Computed values

Q: What does LAK on r2SCAN geometries give for cubic SrTiO3 (Pm-3m) with H on 4.17% of the O sites (2.1×10²¹ cm⁻³) (periodic array of neutral dopants, at the undoped r2SCAN lattice, no spin-orbit coupling) (remark: not checked against measurements)?
A: The shift on doping of the fourth-lowest level into which the valence band edge splits is -0.010 eV and the spectral weight of the fourth-lowest level into which the valence band edge splits is 33 %.